First-principles data

LaBaNaBr6 in No. 143, -1% biaxial strain in the (0001) plane | HSE (remark: doubtful) | harmonic average of the effective mass of holes over crystal directions: 0.856 m_0
ZnCd5MgTe7 in No. 160, -2% uniaxial strain along [11-20] | r²SCAN | harmonic average of the effective mass of holes over crystal directions: 0.276 m_0 | strain energy: 1.933 meV per atom | uniaxial tensile stress (negative in compression): -0.861 GPa
Pb6SSe2Te3 in No. 12 | r²SCAN (remark: doubtful) | harmonic average of the effective mass of holes over crystal directions: 0.135 m_0
Ag2CdSiS2Se2 in C2, +0.8% biaxial strain in the (001) plane | GGA-PBEsol | harmonic average of the effective mass of holes over crystal directions: 1.001 m_0 | optical transition energy (median): 4.599 eV | strain energy: 0.535 meV per atom | mean in-plane stress σ_∥ (positive = tensile): 0.509 GPa
NaInHfF6 in P312, +2% biaxial strain in the (10-10) plane | GGA-PBEsol | harmonic average of the effective mass of holes over crystal directions: 1.594 m_0 | strain energy: 0.571 meV per atom | mean in-plane stress σ_∥ (positive = tensile): 0.518 GPa
C12H12Cl4N2Ni in No. 2, on the lattice of C12H12Cl4N2Pd | r²SCAN+rVV10 (remark: doubtful) | harmonic average of the effective mass of holes over crystal directions: 4.039 m_0
Sn2HfS4Se2 in No. 164 | r²SCAN+D3(BJ) | harmonic average of the effective mass of holes over crystal directions: 0.508 m_0 | optical transition energy (median): 5.261 eV
ZnHgCd4Te6 in No. 156 | SG4 | harmonic average of the effective mass of holes over crystal directions: 0.110 m_0 | Hill-averaged shear modulus G_H: 13.82 GPa | Hill-averaged Young's modulus: 37.36 GPa | elastic stiffness constant C11: 60.42 GPa | elastic stiffness constant C12: 34.13 GPa
C8H8BrNSe2 in No. 4, at 2 GPa | r²SCAN (remark: doubtful) | harmonic average of the effective mass of holes over crystal directions: 2.388 m_0
SnZrSi2O8 in No. 82, -3% biaxial strain in the (001) plane | LDA (remark: doubtful) | harmonic average of the effective mass of holes over crystal directions: 1.630 m_0
C12O12Ru4S4 in I-43m, at 4.5 GPa | optB88-vdW (remark: doubtful) | harmonic average of the effective mass of holes over crystal directions: 3.822 m_0
BN in P-6m2, +3% uniaxial strain along [1-100] | rev-vdW-DF2 (remark: doubtful) | harmonic average of the effective mass of holes over crystal directions: 1.306 m_0
SnMgS3 in No. 15 | SCAN (remark: doubtful) | harmonic average of the effective mass of holes over crystal directions: 1.375 m_0
chalcopyrite CdSiP2, +1.5% biaxial strain in the (001) plane | LDA | harmonic average of the effective mass of holes over crystal directions: 0.247 m_0; vs experiment: unstrained CdSiP2 (chalcopyrite, I-42d): hole mass = 0.7 m_e
RhBiS in P213, at 3 GPa | TASK | harmonic average of the effective mass of holes over crystal directions: 0.366 m_0
HfSeI2 in No. 160 | HSE (remark: doubtful) | harmonic average of the effective mass of holes over crystal directions: 2.349 m_0
InAl4P2Sb3 in No. 44, +0.75% uniaxial strain along [001] | r²SCAN+rVV10 | harmonic average of the effective mass of holes over crystal directions: 0.232 m_0
CF2OS in No. 14, -2.25% biaxial strain in the (010) plane, other dimensions held | r²SCAN+rVV10 (remark: doubtful) | harmonic average of the effective mass of holes over crystal directions: 3.013 m_0
TaO2 in I41/a | r²SCAN | harmonic average of the effective mass of holes over crystal directions: 2.547 m_0 | highest Gamma-point phonon wavenumber of the calculated cell: 789.5 1/cm
RhLiSe2 in No. 164 | LDA (VWN) | harmonic average of the effective mass of holes over crystal directions: 1.022 m_0
BiCu2LaO2Se2 in No. 99 | r²SCAN+SOC | harmonic average of the effective mass of holes over crystal directions: 0.973 m_0
TiBr2I2 in No. 65, +3.6% shear strain between [001] and [100] | rev-vdW-DF2 (remark: doubtful: the gap is so narrow that the bands may be inverted) | harmonic average of the effective mass of holes over crystal directions: 1.202 m_0
PF3 in No. 40, -1.5% biaxial strain in the (100) plane | rev-vdW-DF2 (remark: doubtful) | harmonic average of the effective mass of holes over crystal directions: 6.026 m_0
AlGaIn5N7 in No. 160 | r²SCAN (remark: doubtful) | harmonic average of the effective mass of holes over crystal directions: 0.689 m_0
C4H5BrN2O in No. 2, at 3 GPa | r²SCAN+D3(BJ) | harmonic average of the effective mass of holes over crystal directions: 2.442 m_0
HgF2 in Pnma | r²SCAN (remark: doubtful: two programs disagree under PBEsol) | harmonic average of the effective mass of holes over crystal directions: 4.263 m_0
HfK2ClBr5 in No. 107 | TASK (remark: doubtful) | harmonic average of the effective mass of holes over crystal directions: 1.345 m_0
SrCsCO3F in No. 187, -3% biaxial strain in the (11-20) plane | LDA (remark: doubtful) | harmonic average of the effective mass of holes over crystal directions: 2.027 m_0
LuCa2SbO6 in No. 12 | AM05 (remark: doubtful) | harmonic average of the effective mass of holes over crystal directions: 1.711 m_0
orthorhombic AgCNS in No. 58, +2% uniaxial strain along [001] | r²SCAN | harmonic average of the effective mass of holes over crystal directions: 0.961 m_0 | strain energy: 0.284 meV per atom | uniaxial tensile stress (negative in compression): 0.215 GPa
La2BaO4 in No. 63, -0.75% uniaxial strain along [100] | r²SCAN (remark: doubtful) | harmonic average of the effective mass of holes over crystal directions: 1.759 m_0
C4H6Cl10Ge4 in P-1 | r²SCAN+D3(BJ) | harmonic average of the effective mass of holes over crystal directions: 1.776 m_0